A surface O atom (bonded to H and 2 Al, and to Al of the adsorbate; donating 2 H bonds to O; 0.1 Å above the adsorbate-free surface's top heavy atom) beside intact adsorbed Al(OiPr)3 on hydroxylated α-Al2O3(0001) (15.3 bridging OH/nm²) (surface coverage 0.73 nm⁻²) was studied in HSE06 ΔSCF on r2SCAN+rVV10 geometries (remark: its lab check passed, but had no case like this), where its core-level O 1s binding energy (from the vacuum level of the adsorbate-free surface, calibrated to one measured line) equals 536.69 eV and its core-level O 1s binding-energy shift (relative to the substrate's own line) equals 2.53 eV.
An O atom (in a molecule with no bond to the surface; bonded to H and C; donating an H bond to O) of intact adsorbed EtCOOH on (101) face of alpha-cristobalite SiO2 with 2.4 O-bound trimethylsilyl groups and 2.4 OH groups per square nanometre (surface coverage 0.61 nm⁻²) was studied in r2SCAN ΔSCF on r2SCAN+rVV10 geometries (remark: its lab check passed, but had no case like this; one of several forms of this termination; at best metastable, as a reacted form is lower), where its core-level O 1s binding energy (from the vacuum level of the adsorbate-free surface, calibrated to one measured line) equals 538.42 eV, its core-level O 1s binding-energy shift (relative to the substrate's own line) equals 1.15 eV, its initial-state part of the O 1s shift (relative to the substrate's own line) equals 0.94 eV and its final-state (screening) part of the O 1s shift (relative to the substrate's own line) equals 0.21 eV.
A surface O atom (bonded to 2 Hf, and to C of the adsorbate; 0.1 Å below the adsorbate-free surface's top heavy atom) beside intact adsorbed hexafluoroacetylacetone (enol) on (001) facet of monoclinic-phase HfO2, fluorinated to 7.6 bridging F per nm² (surface coverage 0.95 nm⁻²) was studied in HSE06 ΔSCF on r2SCAN+rVV10 geometries (remark: its lab check passed, but had no case like this; one of several forms of this termination; the surface is metastable, as it has a lower form; at best metastable, as a reacted form is lower), where its core-level O 1s binding energy (from the vacuum level of the adsorbate-free surface, calibrated to one measured line) equals 538.05 eV and its core-level O 1s binding-energy shift (relative to the substrate's own line) equals 1.57 eV.
Within r2SCAN ΔSCF on r2SCAN+rVV10 geometries, a surface O atom (bonded to H and Zr, and to Si of the adsorbate; 0.6 Å above the adsorbate-free surface's top heavy atom) beside intact adsorbed SiH4 on hydroxylated monoclinic ZrO2(-111) surface (4.5 bridging OH/nm²) (surface coverage 0.75 nm⁻²) (remark: its lab check passed, but had no case like this; a bond of the surface opens) is found to have a core-level O 1s binding energy (from the vacuum level of the adsorbate-free surface, calibrated to one measured line) of 536.87 eV, a core-level O 1s binding-energy shift (relative to the substrate's own line) of 2.21 eV, an initial-state part of the O 1s shift (relative to the substrate's own line) of 0.86 eV and a final-state (screening) part of the O 1s shift (relative to the substrate's own line) of 1.35 eV.
An O atom (bonded to C, and to Ru of the surface; one of 2 alike) of intact adsorbed dicobalt hexacarbonyl tert-butylacetylene on clean (110) surface of RuAl (surface coverage 1.00 nm⁻²) was studied in RPBE ΔSCF on r2SCAN+rVV10 geometries (remark: its lab check passed, but had no case like this; partly dissociated, with a bond stretched by over 18%; at best metastable, as a reacted form is lower), where its core-level O 1s binding energy (from the Fermi level, calibrated to one measured line) equals 530.81 eV.
An O atom (in NO; bonded to N) of reacted NO (inserted into a surface Si-Si bond) on Si(100)-(2×1), with one H on each dimer atom (coverage 0.85 per nm²) was studied in PBEsol ΔSCF on r2SCAN+rVV10 geometries (remark: its lab check passed, but had no case like this; other products may be lower; less sure, as electrons probably drifted into a level that the hole pulls down; about the mean of a spin-split line), where its core-level O 1s binding energy (from the vacuum level of the adsorbate-free surface, calibrated to one measured line) equals 534.83 eV.
Within PBEsol ΔSCF on r2SCAN+rVV10 geometries, a surface O atom (bonded to Zn, and to Ga of the adsorbate; accepting an H bond from O; 0.6 Å above the adsorbate-free surface's top heavy atom) beside the adsorbed product of the step O-H* + Ga(NMe2)3 → O-Ga(NMe2)2* + HNMe2 on hydroxylated wz-ZnO(0001) (5.6 μ-OH nm⁻²) (surface coverage 0.92 nm⁻²) (remark: its lab check passed, but had no case like this; the slab has an unscreened polarization field; the slab's own field lowers the top's lines by roughly 0.2 eV against the substrate's; the product may have lower forms) is found to have a core-level O 1s binding energy (from the vacuum level of the adsorbate-free surface, calibrated to one measured line) of 532.27 eV and a core-level O 1s binding-energy shift (relative to the substrate's own line) of -1.26 eV.
A surface O atom (bonded to H and Ga, and to Zr of the adsorbate; accepting an H bond from O; 0.5 Å below the adsorbate-free surface's top heavy atom) beside the adsorbed product of the step O-H* + ZrCp(NMe2)3 → O-Zr(C5H5)(NMe2)2* + HNMe2 on hydroxylated β-Ga2O3(010) at a terminal OH coverage of 5.8 nm⁻² and a bridging OH coverage of 5.8 nm⁻² (surface coverage 0.73 nm⁻²) was studied in HSE06 ΔSCF on r2SCAN+rVV10 geometries (remark: its lab check passed, but had no case like this; the product may have lower forms), where its core-level O 1s binding energy (from the vacuum level of the adsorbate-free surface, calibrated to one measured line) equals 536.62 eV and its core-level O 1s binding-energy shift (relative to the substrate's own line) equals 0.86 eV.
An O atom (bonded to H and C, and to Ti of the surface; donating an H bond to F) of intact adsorbed acetylacetone (enol) on fluorine-terminated anatase TiO2(101) with 5.2 terminal and 5.2 bridging F atoms per square nanometre (surface coverage 0.86 nm⁻²) was studied in r2SCAN ΔSCF on r2SCAN+rVV10 geometries (remark: its lab check passed, but had no case like this; a bond of the surface opens), where its core-level O 1s binding energy (from the vacuum level of the adsorbate-free surface, calibrated to one measured line) equals 540.57 eV, its core-level O 1s binding-energy shift (relative to the substrate's own line) equals 3.23 eV, its initial-state part of the O 1s shift (relative to the substrate's own line) equals 1.46 eV and its final-state (screening) part of the O 1s shift (relative to the substrate's own line) equals 1.77 eV.
An O atom (in C11H10Co2O5; bonded to C, and to Ti of the surface; O-C 1.19 Å, O-surface Ti 2.28 Å; one of 3 alike) of the adsorbed product of the step CCTBA → CO* + C11H10Co2O5* (CCTBA dissociates at its Co-C bond) on clean (100) surface of TiN (surface coverage 0.86 nm⁻²) was studied in RPBE ΔSCF on r2SCAN+rVV10 geometries (remark: its lab check passed, but had no case like this; the product may have lower forms), where its core-level O 1s binding energy (from the Fermi level, calibrated to one measured line) equals 532.83 eV.